When AgCuAl2Se4 in I-42m is calculated with HSE06, the computed maximum gap around the Fermi energy is 1.785 eV and the computed HOMO-LUMO energy gap ΔEHL is 1.785 eV.
We ran r2SCAN+D3(BJ) on ReW2S4Se2 in Cm and found that its V/N is 19 A^3/atom.
When Na2Nb2Se3S in P3m1 is calculated with PBEsol, the electron effective mass is 0.52 mₑ.
When a neutral strontium vacancy in In3Sr2 in Fdd2 (30-atom cell, In-rich) is calculated with PET-OMat-S (machine-learned potential), the formation energy E_f is 1.1 eV.